DFT results

Interstitial Mo in Ge4SeS3 (P-1) (an ordered alloy, in the growth that favours it most, with chemical potentials relative to the elements of -1.78 eV for Mo) was studied in r²SCAN+rVV10 with HSE06 band edges (remark: a lower state may be missing; not checked against measurements), where its formation energy E$_f$ of the defect with charge +3 for a Fermi level at the top of the valence band equals 2.23 eV, its formation energy E$_f$ of the defect with charge +2 for a Fermi level at the top of the valence band equals 2.56 eV, its formation energy E$_f$ of the defect with charge +1 for a Fermi level at the top of the valence band equals 3.51 eV, its formation energy E$_f$ of the defect with charge 0 for a Fermi level at the top of the valence band equals 4.16 eV, its formation energy E$_f$ of the defect with charge -1 for a Fermi level at the top of the valence band equals 5.36 eV and its formation energy E$_f$ of the defect with charge -2 for a Fermi level at the top of the valence band equals 6.44 eV.

Within r²SCAN ΔSCF on r²SCAN+rVV10 geometries, a C atom (in C2F3O2; bonded to 2 O and C) of the adsorbed product of the step OH* + CF3COOH → O2CCF3* + H2O on hydroxylated β-Ga2O3(010), with 5.8 terminal OH and 5.8 bridging OH per nm² (coverage 0.73 per nm²) (remark: not checked against measurements; the product may have lower forms; less sure, as electrons probably drifted into a level that the hole pulls down) is found to have a C 1s binding energy shift relative to C bonded to 2 O and C in gas-phase CF$_3$COOH of -2.19 eV and a C 1s final-state shift vs. C with 2 O and one C as nearest neighbors in CF$_3$COOH vapor of -1.71 eV.

Al(N(CH3)2)2(EtCp) adsorbed on Al-terminated NiAl(100) was studied in detailed balance with unit sticking on RPBE//rev-vdW-DF2 (remark: the same calculation in rev-vdW-DF2 missed its lab check on binding energies; an adsorbate's ring lies on the surface, and has nearly left its metal; some starts fell apart, so it may be short-lived), where its log10 of the desorption rate constant in s⁻¹ at 200 °C equals 4.7, its log10 of the desorption rate constant in s⁻¹ at 300 °C equals 8.0 and its log10 of the desorption rate constant in s⁻¹ at 400 °C equals 10.2.

Within detailed balance with unit sticking on RPBE//rev-vdW-DF2, PH3 adsorbed on Al/Cu-terminated η2-CuAl(001) (axes b < c < a) (remark: the same calculation in rev-vdW-DF2 missed its lab check on binding energies) is found to have a log10 of the desorption rate constant in s⁻¹ at 200 °C of 13.1, a log10 of the desorption rate constant in s⁻¹ at 300 °C of 13.4 and a log10 of the desorption rate constant in s⁻¹ at 400 °C of 13.5.

Within DFT (PBEsol), the band of the O-H stretch of hydrogen-bonded OH bonded to Ga and In (one mode per cell) at the reacting site before the step O-H* + O-MoO2Cl* → (O)2MoO2* + HCl (earlier: MoO2Cl2 binds at O-H and loses Cl as HCl) on amorphous InGaZnO$_4$ with a surface OH density of 6.9 nm⁻² (cell area 1.2 nm²) (remark: one small patch, and a learned potential made the glass) is found to have a mean internuclear distance r of the bonds taking part in the stretch of 1.003 angstrom.

Within DFT (r2SCAN), an O atom (bonded to 3 Ga; 3.64 Å from the defect) at an O vacancy (charge 0; the missing O was bonded to 3 Ga; nearest metals Ga at 1.5 Å, Ga at 1.9 Å, Ga at 2.2 Å, Ga at 3.1 Å and Zn at 3.4 Å) in amorphous Ga-Zn oxide (Ga:Zn = 2:1) (remark: such values missed their lab check; a learned potential made the glass; includes a lasting rearrangement of the glass) is found to have an electric quadrupole coupling constant C_Q of the O-17 nucleus of 6.15 MHz and a quadrupolar asymmetry of 0.27.

Within LAK on r²SCAN geometries, a Zn atom (bonded to 4 O; 3.42 Å from the defect) at an O vacancy (charge +2; the missing O was bonded to 4 Zn; nearest metals Zn at 2.0 Å, Zn at 2.4 Å, Zn at 2.8 Å, Zn at 2.8 Å and Zn at 3.1 Å) in amorphous indium zinc oxide with an atomic In:Zn ratio of 1:2 (remark: such values missed their lab check; a learned potential made the glass; includes a lasting rearrangement of the glass) is found to have a C_Q(⁶⁷Zn) of 17.7 MHz.

the gas-phase protolysis MoHCp2(OH) + H2O → MoCp2(OH)2 + H2 was studied in r²SCAN-D4//ωB97X-D3(BJ) (remark: the same calculation in ωB97M-V missed its lab check on activation energies), where its singlet TS enthalpy relative to isolated reactants (T = 298 K) equals 163.2 kJ/mol.